DFT results

1. Hg3ZnSTe3 (R3m), +3.6% shear strain between [11-20] and [0001]: PBEsol (remark: doubtful: the gap is so narrow that the bands may be crossed or inverted) calculated band gap 0.07 eV
2. YIn2As3 (I4/mmm, no. 139): MS-B86bl calculated band gap 0.00 eV
3. CN6O (Pnma, no. 62), external pressure of 4 GPa: LDA calculated band gap 3.18 eV
4. TiRuNi3Si3 (Amm2, no. 38): PBEsol calculated band gap 0.00 eV
5. Co5Ni3 (Cmmm, no. 65), [100] axis strained by +2.25%, remaining dimensions unchanged: SCAN+rVV10 calculated band gap 0.00 eV
6. MnAl6 (Cmcm, no. 63), [010] axis strained by -2.4%, remaining dimensions unchanged: HSE06 calculated band gap 0.00 eV [experimental value: unstrained MnAl6 (Cmcm): band gap = 0 eV (metallic, no gap)]
7. WAu (Pm-3m, no. 221): r2SCAN calculated band gap 0.00 eV
8. GaAlBAs2P (P21, no. 4): HSE06 calculated band gap 1.32 eV
9. Fe3Ir2PdNi6 (Pmm2, no. 25), (001) biaxial strain, ε∥ = +2.4%, ε⊥ = 0: HSE06 calculated band gap 0.00 eV
10. CsPCl6 (F-43m, no. 216): HSE06 calculated band gap 3.26 eV
11. TiGe3S4Se4 (P3m1), at 1 GPa: BEEF-vdW calculated band gap 0.00 eV
12. La2Sn2O7 (Fd-3m, no. 227), [001] axis strained by -3%, remaining dimensions unchanged: WC calculated band gap 2.87 eV [experimental value: unstrained La2Sn2O7 (pyrochlore, Fd-3m): band gap = 4.5 eV]
13. LuSbO4 (P2/c), on the lattice of LuBiO4: HSE06 calculated band gap 3.34 eV
14. MgBe4SSe4 (R3m, no. 160), (10-10) biaxial strain, ε∥ = +3%, ε⊥ = 0: GW (G0W0 from r2SCAN) calculated band gap 3.45 eV
15. beta-Zn2V2O7 (C2/m): r2SCAN calculated band gap 2.31 eV
16. Al6SbAs5 (R3, no. 146): r2SCAN calculated band gap 1.85 eV